First-principles data

## Li2Ta2Ir2GaAl in P-4m2
DFT-r2SCAN results
mean Bader effective charge Q_B of Li: 0.83 e
mean Bader effective charge Q_B of Ta: 1.23 e
mean Bader effective charge Q_B of Ir: -2.97 e
mean Bader effective charge Q_B of Ga: 0.05 e
mean Bader effective charge Q_B of Al: 1.76 e

## RhZn3 in I4/mmm
DFT-r2SCAN results
mean Bader effective charge Q_B of Rh: -0.70 e
mean Bader effective charge Q_B of Zn: 0.23 e